{"formula": "Ta2Si", "sg": "I4/mcm", "case": "free-standing 0.39 nm thick (101) film, 6 atomic layers, both faces Ta-terminated and cut 0.34 Å above the next Si layer", "xc": "RPBE on rescaled r2SCAN geometries", "remark": "not checked against measurements", "excess energy over the bulk crystal (0 K) [eV/atom]": 1.182, "excess energy per nominal surface area (0 K) [J/m²]": 2.27}
{"formula": "pristine Co(0001)", "case": "ordered monolayer of the phosphonic acid C18H39O3P (R-PO(OH)2 → RPO3H* + ½ H2, R = octadecyl), 3.17 molecules per nm², 1 per cell", "xc": "rev-vdW-DF2", "remark": "this kind of calculation missed its lab check", "monolayer thickness (from the uncoated surface's top atom to the molecules', not counting H) [Å]": 15.5}
{"formula": "amorphous gallium zinc oxide with an atomic Ga:Zn ratio of 1:5", "case": "O atom (neighbours Zn at 1.86 Å (which has 2 O), Zn at 1.92 Å (4 O), Zn at 1.92 Å (4 O); 3.04 Å from the defect) at an O vacancy holding one H (charge 0; as H on metal; the missing O was bonded to 1 Ga and 3 Zn; nearest metals Zn at 1.6 Å, Ga at 1.9 Å, Zn at 2.3 Å, Zn at 2.3 Å and Ga at 3.2 Å)", "xc": "HSE06 on r2SCAN geometries", "remark": "a learned potential made the glass; it may ionize in a larger cell; this form is never the stable one in HSE06", "net s spin on the atom (in its PAW sphere) [electrons]": 0.006, "net p spin on the atom (in its PAW sphere) [electrons]": 0.037}
{"formula": "α-Ga2O3 (R-3c) with Cl on 2.08% of the O sites (1.3×10²¹ cm⁻³)", "case": "periodic array of neutral dopants, at the undoped r2SCAN lattice", "xc": "r2SCAN", "remark": "not checked against measurements", "change from spin-orbit coupling in the Fermi level's depth in the band (undoped host with as many electrons in rigid bands) [eV]": 0.000}
{"formula": "aqueous cleavage of the Si-O bond of Si(OH)3-OPO(OH)2 (a cluster model of phosphosilicate glass) by F⁻ with NH4⁺", "case": "3 further explicit waters, etchant at 1 mol/L, its parts already together, associative path", "xc": "LC-ωPBE-D3(BJ)/SMD//B3LYP-D4", "remark": "this method missed its lab check", "Gibbs energy of the reactant complex relative to the separated reactants (25 °C) [kJ/mol]": -29.3, "Gibbs energy of the first transition state relative to the separated reactants (Si-F forms, 25 °C) [kJ/mol]": 6.5, "Gibbs energy of the intermediate relative to the separated reactants (adduct, 25 °C) [kJ/mol]": -32.7, "Gibbs energy of the second transition state relative to the separated reactants (Si-O breaks, 25 °C) [kJ/mol]": -19.8, "Gibbs energy of the product complex relative to the separated reactants (25 °C) [kJ/mol]": -41.2}
{"formula": "gas-phase oxidative-addition pathway from RhH(CO)3 + CH3CH2I to RhH(C2H5)I(CO)3", "xc": "transition-state theory with Eckart tunneling on r2SCAN-D4//ωB97X-D3(BJ)", "remark": "the same calculation in ωB97M-V missed its lab check on rates; may be far slower at low pressure; backside and radical paths weren't searched", "log10 of the rate constant in cm³ molecule⁻¹ s⁻¹ (100 °C, high-pressure limit)": -28.1, "log10 of the rate constant in cm³ molecule⁻¹ s⁻¹ (200 °C, high-pressure limit)": -25.4, "log10 of the rate constant in cm³ molecule⁻¹ s⁻¹ (300 °C, high-pressure limit)": -23.6, "log10 of the rate constant in cm³ molecule⁻¹ s⁻¹ (400 °C, high-pressure limit)": -22.3}
{"formula": "dissociation of adsorbed SiHCl3 into adsorbed SiHCl2 and Cl on the F-covered, Si-terminated NbSi2(10-12) surface (16.3 F nm⁻²)", "case": "1.53 nm² cell", "xc": "harmonic transition-state theory on r2SCAN+rVV10//rev-vdW-DF2", "remark": "the same calculation in rev-vdW-DF2 missed its lab check on clean surfaces' barriers; the surface itself rearranges; the layer has a lower arrangement that the search missed; the barrier may be too high, as the path starts above the reactants' lowest state; the layer rearranges into a higher form than its reference, and a lower one may exist; may include a further rebuilding of the surface", "log10 of the forward rate constant in s⁻¹ (200 °C)": -35.9, "log10 of the forward rate constant in s⁻¹ (300 °C)": -27.6, "log10 of the forward rate constant in s⁻¹ (400 °C)": -21.8}
{"formula": "amorphous gallium zinc oxide with an atomic Ga:Zn ratio of 1:2", "case": "O atom (bonded to 1 Ga and 2 Zn; 3.08 Å from the defect) at interstitial H (charge -1; as a hydroxyl; nearest metals Ga at 2.5 Å, Zn at 2.6 Å, Ga at 2.7 Å, Zn at 2.7 Å and Zn at 2.7 Å)", "xc": "HSE06 on r2SCAN geometries", "remark": "such values missed their lab check; a learned potential made the glass; metals trap two of the electrons, and in HSE06 such forms are almost never as stable as charge +1", "quadrupole coupling C_Q of ¹⁷O [MHz]": 2.74}
{"formula": "one additional O atom incorporated in an amorphous Ti38B25N37 matrix", "case": "mean over cells, most stable site half filled in equilibrium with ideal triplet O2 gas", "xc": "RPBE on rescaled r2SCAN geometries", "remark": "not checked against measurements; a cell of the glass isn't fully settled; a most stable site has a host atom moved to another place, and a lower one may have been missed; a site's energy may be too low, if the glass itself settled; a learned potential made the glass", "log10 of the gas pressure in bar (25 °C)": -124.2, "log10 of the gas pressure in bar (100 °C)": -97.4, "log10 of the gas pressure in bar (400 °C)": -49.9}
{"formula": "O interstitial at SiO2/polar Al0.25Ga0.75N interfaces", "case": "5.1 Å into the Al0.25Ga0.75N from interface 2, the N face, (000-1), of Al0.25Ga0.75N against SiO2, bonded to 2 Al + 2 Ga at charge +2, bonded to 3 Al at charge -2", "xc": "HSE06", "remark": "one site in one model; includes a wider rearrangement of the stack; the defect moves or rebonds away from this site; this method missed its lab check", "vertical level above valence band of Al0.25Ga0.75N (charge +1 to +2) [eV]": 0.19, "relaxation energy after the vertical transition (charge +1 to +2) [eV]": 0.95, "mass-weighted displacement ΔQ between the charge states (+2/+1) [amu^½ Å]": 2.0}
{"formula": "the reaction Al(EtCp)(CH3)2* → Al(EtCp)(CH3)* + CH3* on Al-terminated NiAl(100)", "xc": "rev-vdW-DF2", "Al-C distance in the transition state (breaking bond) [Å]": 3.48, "magnitude of the transition state's imaginary frequency (rigid slab) [cm-1]": 197, "zero-point correction to the forward barrier [eV]": -0.04}
{"formula": "amorphous oxide with a metal composition of In:Ga:Zn = 1:2:1", "case": "O atom (bonded to 1 In, 1 Ga and 1 Zn at 1.85 to 2.11 Å), defect-free, quenched sample 6", "xc": "HSE06 on r2SCAN geometries", "remark": "such values missed their lab check; a learned potential made the glass", "quadrupole coupling C_Q of ¹⁷O [MHz]": 5.60}
{"formula": "amorphous In-Ga oxide (In:Ga = 1:5)", "case": "12 In atoms, defect-free, quenched sample 7", "xc": "r2SCAN", "remark": "not checked against measurements; a learned potential made the glass", "standard deviation over atoms of the initial-state In 1s shift [eV]": 0.32, "lowest initial-state In 1s binding-energy shift (relative to their mean) [eV]": -0.73, "highest initial-state In 1s binding-energy shift (relative to their mean) [eV]": 0.31}
{"formula": "one Cl atom on a suspended h-BN monolayer with a B-centred tetravacancy (the B and its three nearest neighbours removed)", "case": "where it lands", "xc": "r2SCAN+rVV10", "remark": "within the noise", "harmonic wavenumber of the guest with the sheet held still (3rd highest mode) [cm-1]": 99}
{"formula": "aqueous acid attack by H3O⁺ on cluster-modeled SiGe (GeH(SiH3)(OH)-SiH3) with hydrolytic Ge-Si bond rupture", "case": "3 further explicit waters, etchant at 1 mol/L, direct path with no adduct", "xc": "LC-ωPBE-D3(BJ)/SMD//B3LYP-D4", "remark": "this method missed its lab check; a structure keeps a stray imaginary mode; probably too high, as the hydronium must stay beside the bond", "Gibbs energy of the transition state relative to the separated reactants (Ge-O forms, Ge-Si breaks and H transfer, 25 °C) [kJ/mol]": 194.6}
{"formula": "gaseous SiH3(OH)", "case": "name: silanol", "xc": "G0W0@ωB97X-D3(BJ)//ωB97X-D3(BJ)", "remark": "not checked against measurements", "binding energy of occupied level 7 (counted from the highest, with levels of like energy grouped) [eV]": 31.7}